First-principles data

At the PBEsol level, a neutral Mo vacancy (site 1 of 2) in MoN (P63/mmc) (32-atom cell) shows a mean outward displacement of first-shell atoms from the defect site of 0.028 Å and a maximum atomic displacement in the host lattice of 0.165 Å.
At the PBEsol level, the (001) surface of CoFe (Imma) (11.9 Å film) shows a calculated band gap E$_g$ of 0.00 eV. In the lab, bulk CoFe (phase not stated) shows a band gap of 0 eV (metallic, no gap).
At the r2SCAN level, scandium indium aluminum nitride (ScInAlN$_3$) (Cc) shows an electron effective mass of 0.44 m_0.
At the PBE level, P substituting for Si in 3C-SiC (F-43m) (1 in 16) (remark: doubtful: it includes the strain energy of another functional's geometry) shows a substitution energy of 1.46 eV.
According to HSE06@PBE, 3C-AlN has a calculated band gap E$_g$ of 4.62 eV. As measured, it has a band gap of 5.34 eV (zincblende).
According to revPBE, the (11$\bar{2}$0) facet of Ir-Cu-Al compound IrCuAl$_3$ (P3m1) (6.3 Å slab) (remark: doubtful: it includes the strain energy of another functional's geometry) has a γ$_{surf}$ of 1.53 J/m2.
At the HSE06@PBE level, the (010) surface of InGa2As3 (Imm2) (18.3 Å film) shows a calculated band gap E$_g$ of 1.23 eV.
At the LDA level, the neutral Nb vacancy (site 2 of 2) in tantalum niobium phosphide (TaNb$_3$P$_4$) (C2) (relative to the pure elements, supercell of 32 atoms) (remark: doubtful: it includes the strain energy of another functional's geometry) shows a formation energy E$_f$ of 4.99 eV.
According to LDA, the (0001) facet of hcp Ag (7.2 Å slab) (remark: doubtful) has a density of states within about 0.2 eV of the Fermi energy of 0.308 states/eV per atom.
At the r2SCAN level, the (100) facet of Pb$_2$SSe (P4/nmm) (8.6 Å slab) shows a γ$_{surf}$ of 0.27 J/m2.
At the PBEsol level, the (001) facet of Co-Pt-Al compound CoPtAl$_2$ (P2$_1$) (9.4 Å slab) shows a work function φ of 4.67 eV.
At the PBEsol level, the (001) facet of Fe-Mn compound Fe$_2$Mn (I4/mmm) (21.1 Å slab) (remark: doubtful) shows a work function φ of 4.79 eV.